We ran derived from HSE06, and from the study of doping limits (r2SCAN, against HSE06's band edges) on double perovskite Sr2CaMoO6 and found that its span between the two doping limits is 2.63 eV.
When Cs2K4Zn2O5 (space group P4_2/mnm, no. 136) is calculated with r²SCAN, the density is 3.82 g/cm³, the energy above competing phases is -16 meV/atom and the cohesive energy is 3.10 eV/atom.
When Mg2GaPN4 (space group Pc, no. 7) is calculated with r²SCAN, the shear modulus is 98 GPa and the Young's modulus is 246 GPa.
We ran r2SCAN+rVV10 on the (101) surface of Cu2ZnSnSe2S2 (space group Fmm2, no. 42) (remark: may be polar) and found that its surface energy is 0.6 J/m².
When the (311) surface of eta-Zr4Pd2O is calculated with r²SCAN, the surface energy is 1.8 J/m².
We ran the study of a defect in HSE06 (with r2SCAN's lattice and size correction) on a selenium substitutional on zirconium (Se_Zr) in ordered Hf0.5Zr0.5O2 (space group P-1, no. 2) and found that its defect's donor level by HSE06, below the conduction-band bottom is 4.42 eV, its defect's acceptor level by HSE06, above the valence-band top is 3.78 eV and its defect's deepest level by HSE06, from the nearer band edge is 1.64 eV.
We ran HSE06 on ordered ZnTe0.5S0.5 (space group Cm, no. 8) and found that its computed band gap is 2.1 eV. As measured, ZnTe0.5S0.5 (alloy) has a band gap of 2.36 eV.
We ran r²SCAN on CaNd5In3 (space group P-62m, no. 189) and found that its volume is 31 Å³ per atom.
When V2WO8 (space group Cm) is calculated with HSE06, the computed least direct gap is 3.01 eV and the computed band gap with spin-orbit coupling is 2.67 eV.
We ran r²SCAN on the (010) surface of iron monoboride (space group Cmcm, no. 63) and found that its work function is 4.4 eV. When FeB (Pnma) is measured, the work function is 3.6 eV.
When the (02-21) surface of Ca13Au7 (space group R-3, no. 148) is calculated with r²SCAN, the surface energy is 0.6 J/m².
We ran r2SCAN+rVV10 on ordered CdSe0.5S0.5 (space group I-42d, no. 122) and found that its bulk modulus is 58 GPa.